{"compound": "Ca₃Pd₂", "space_group": "R3̄", "system": "neutral missing calcium atom (V_Ca) (4-fold site), Ca-rich environment, 30 atoms per supercell", "method": "BEEF-vdW", "remark": "doubtful: it includes the strain energy of another functional's geometry", "formation energy [eV]": 1.95}
{"compound": "YClBr₂", "space_group": "C2/m", "method": "DFT (LDA)", "hole mass (harmonic mean over directions) [m_e]": 1.378}
{"compound": "TiNbRu₂ (110) surface", "space_group": "P4/mmm", "system": "10.8-Å-thick slab", "method": "DFT-r2SCAN", "mean distance to the nearest neighbour [Å]": 2.615, "distance between the film's outermost nuclei [Å]": 9.094, "shortest distance between two atoms [Å]": 2.482}
{"compound": "WSnS₂Se₂", "system": "substitutional tellurium on the selenium site (Te_Se) (2-fold site) in a sheet, 25% Te doping", "method": "DFT-r2SCAN", "height between the outermost atoms [Å]": 3.383, "mean distance from the doped site to its 2 nearest neighbours [Å]": 2.766, "change in area per atom [%]": 2.534}
{"compound": "Zn6S5Se", "space_group": "P31m", "system": "(10-10) surface, 5.7 Å film", "method": "DFT-r2SCAN", "electron affinity [eV]": 3.17}
{"compound": "aluminum orthoniobate (AlNbO₄)", "space_group": "C2/c", "method": "DFT-PBEsol", "remark": "doubtful", "electron effective mass [m_e]": 3.80}
{"compound": "CsK₃Te₂Cl₈I₄", "space_group": "P4̄m2", "method": "DFT-r2SCAN", "calculated band gap [eV]": 1.86}
{"compound": "Hf₄In₂BN (101̄0) surface", "space_group": "P3̄m1", "system": "14.4-Å-thick slab", "method": "DFT-r2SCAN", "calculated band gap [eV]": 0.00}
{"compound": "Co₃Ag₂", "space_group": "P3m1", "system": "substitutional palladium on the silver site (Pd_Ag) (site 3 of 4), 25% Pd doping", "method": "DFT (LDA)", "remark": "doubtful: the run may have ended in a false, metastable or unconverged electronic or spin state", "density of states within about 0.4 eV of the Fermi level [states/eV per atom]": 1.181, "spin polarisation near the Fermi level [%]": -31.66, "net spin moment of the cell [μB]": 8.073, "largest spin moment on one atom [μB]": 1.693}
{"compound": "RuFeIr₃", "system": "(001) film, ≈10-Å-thick layer with the outermost Ir substituted by Co, indices in the ordered crystal's lattice basis", "method": "DFT-r2SCAN", "remark": "doubtful", "density of states within about 0.2 eV of the Fermi level [states/eV per atom]": 0.991, "spin polarisation near the Fermi level [%]": -6.69, "largest spin moment on one atom [μB]": 3.083}
{"compound": "La₂YIn₃Se₆", "space_group": "C2/m", "method": "DFT-r2SCAN", "electron effective mass [m_e]": 0.74}
{"compound": "Ir2Pd3", "space_group": "R-3m", "method": "DFT-PBEsol", "density of states within about 0.4 eV of the Fermi level [states/eV per atom]": 1.246}
{"compound": "ScTi₃", "space_group": "Pmmn", "method": "DFT-HSE06", "calculated band gap [eV]": 0.00}
{"compound": "Ti₅In₄ (110) surface", "space_group": "I4/mmm", "system": "14.3-Å-thick slab", "method": "DFT-PBEsol", "density of states within about 0.2 eV of the Fermi level [states/eV per atom]": 1.120}
{"compound": "In4N3P", "space_group": "Pm", "system": "C substituting for N (site 2 of 3), 1 in 12", "method": "DFT-HSE06", "remark": "doubtful", "net spin moment of the cell [μB]": 0.000, "largest spin moment on one atom [μB]": 0.000}
{"compound": "Co₂Ni₈Zn", "space_group": "C2/m", "method": "DFT-PBEsol", "formation energy [eV/atom]": -0.05}
{"compound": "CaZnSbH", "space_group": "R-3m", "system": "(11-20) surface, 6.5 Å film", "method": "DFT-r2SCAN", "ionization potential [eV]": 4.34}
{"compound": "Nb₂TiC₃", "space_group": "C2/m", "method": "DFT-PBEsol", "density of states within about 0.4 eV of the Fermi level [states/eV per atom]": 0.337}
{"compound": "Ba₆RhPd₂Au", "space_group": "R3", "system": "substitutional platinum on the rhodium site (Pt_Rh), on 1 of 4 sublattice sites", "method": "TM", "remark": "doubtful: it includes the strain energy of another functional's geometry", "substitution energy [eV]": -1.02}
{"compound": "In₅GaSe₆", "space_group": "P3m1", "system": "substitutional lead on the indium site (Pb_In) (site 2 of 5), on 1 of 20 sublattice sites", "method": "HSE06+D3(BJ)", "calculated gap between filled and empty levels [eV]": 0.000}
{"compound": "Ca₂BiF", "space_group": "P4/nmm", "method": "DFT-HSE06", "lattice constant a [Å]": 4.698, "lattice constant c [Å]": 8.861, "density [g/cm³]": 5.233, "mean distance to the nearest neighbour [Å]": 2.611, "shortest distance between two atoms [Å]": 2.370}
{"compound": "MnPd₃", "space_group": "P6₃/mmc", "system": "neutral oxygen in an interstitial position (Oᵢ), cell size N_atoms = 24", "method": "r2SCAN+rVV10", "density of states within about 0.4 eV of the Fermi level [states/eV per atom]": 0.727, "spin polarisation near the Fermi level [%]": -10.80, "net spin moment of the cell [μB]": 29.45, "largest spin moment on one atom [μB]": 4.255}
{"compound": "MoFeIr₆", "space_group": "P4/mmm", "method": "DFT-PBEsol", "remark": "not the ground state", "density of states within about 0.4 eV of the Fermi level [states/eV per atom]": 0.873, "spin polarisation near the Fermi level [%]": 0.73, "largest spin moment on one atom [μB]": 2.790}
{"compound": "Ta₅Fe", "space_group": "P4/mmm", "method": "EAM (force field)", "volume [Å³/atom]": 16.6}
{"compound": "SrCuGe", "space_group": "I41md", "system": "(110) surface, 12.1 Å film", "method": "DFT-HSE06", "work function [eV]": 3.37}
{"compound": "LuAgSn", "space_group": "P31m", "system": "substitutional gallium on the tin site (Ga_Sn) (next to 3 Ag and 6 Lu), on 1 of 9 sublattice sites", "method": "DFT-HSE06", "substitution energy [eV]": 0.19}
{"compound": "AuInSn", "space_group": "P4₂/mmc", "system": "substitutional germanium on the tin site (Ge_Sn), 25% Ge doping", "method": "DFT-r2SCAN", "mean distance from the doped site to its 4 nearest neighbours [Å]": 2.777, "change in volume per atom [%]": -2.331}
{"compound": "YMoAs₃", "space_group": "P2₁/m", "method": "LAK", "remark": "doubtful: it includes the strain energy of another functional's geometry", "formation energy [eV/atom]": -0.30}
{"compound": "iron monoaluminide (FeAl)", "space_group": "Imma", "system": "(110) surface plane, 9.6-Å-thick slab", "method": "DFT-PBEsol", "work function [eV]": 4.36}
{"compound": "yttrium hypocarbide (Y₂C)", "space_group": "Fd3̄m", "method": "DFT-HSE06", "calculated band gap [eV]": 0.00, "lab value": "Y2C (R-3m): band gap = 0 eV (metallic, no gap)"}
{"compound": "W₂CrSe₄Te₂", "space_group": "P3m1", "system": "neutral missing chromium atom (V_Cr), cell size N_atoms = 36", "method": "PBEsol+DMFT", "largest lasting moment of a d shell in the paramagnet [μB]": 2.714, "largest instantaneous moment of a d shell [μB]": 3.113}
{"compound": "SrAuAg (112̄0) surface", "space_group": "P6̄m2", "system": "7.1-Å-thick slab", "method": "MACE-MPA-0 (machine-learned potential)", "surface energy [J/m2]": 0.61}